DFT results

At the r2SCAN meta-GGA level, thortveitite-type In2Si2O7 (temperature: 500) shows a LTC in the direction of easiest heat flow at 500 K from the phonon Boltzmann equation at the r2SCAN level of 5.97 W m⁻¹ K⁻¹, an average lattice thermal conductivity κ_L at 500 K without isotope scattering (Boltzmann transport equation, r2SCAN) of 5.30 W m⁻¹ K⁻¹, a Γ_4ph/Γ_total of heat-carrying phonons at 500 K (r2SCAN, BTE) of 16.2 %, a phonon mean free path at 50% cumulative lattice thermal conductivity at 500 K (BTE, r2SCAN) of 28.0 nm, a lattice thermal conductivity κ_a at 500 K from r2SCAN BTE calculations of 5.29 W m⁻¹ K⁻¹ and a κ_L along b at 500 K (r2SCAN, phonon BTE) of 4.63 W m⁻¹ K⁻¹.
According to r2SCAN meta-GGA, orthorhombic BeSiN2 in Pna21 (temperature: 500) has a LTC in the direction of easiest heat flow at 500 K from the phonon Boltzmann equation at the r2SCAN level of 68.98 W m⁻¹ K⁻¹, an average lattice thermal conductivity κ_L at 500 K without isotope scattering (Boltzmann transport equation, r2SCAN) of 67.65 W m⁻¹ K⁻¹, a Γ_4ph/Γ_total of heat-carrying phonons at 500 K (r2SCAN, BTE) of 4.6 %, a phonon mean free path at 50% cumulative lattice thermal conductivity at 500 K (BTE, r2SCAN) of 66.7 nm, a lattice thermal conductivity κ_a at 500 K from r2SCAN BTE calculations of 66.63 W m⁻¹ K⁻¹ and a κ_L along b at 500 K (r2SCAN, phonon BTE) of 63.83 W m⁻¹ K⁻¹.
At the r2SCAN meta-GGA level, MgIn2Te4 in I-4 (temperature: 500, grain: 20) shows a LTC in the direction of easiest heat flow at 500 K from the phonon Boltzmann equation at the r2SCAN level of 2.05 W m⁻¹ K⁻¹, an average lattice thermal conductivity κ_L at 500 K without isotope scattering (Boltzmann transport equation, r2SCAN) of 1.75 W m⁻¹ K⁻¹, a Γ_4ph/Γ_total of heat-carrying phonons at 500 K (r2SCAN, BTE) of 16.5 %, a phonon mean free path at 50% cumulative lattice thermal conductivity at 500 K (BTE, r2SCAN) of 43.3 nm, a lattice thermal conductivity κ_a at 500 K from r2SCAN BTE calculations of 1.58 W m⁻¹ K⁻¹ and a κ_L along b at 500 K (r2SCAN, phonon BTE) of 1.58 W m⁻¹ K⁻¹.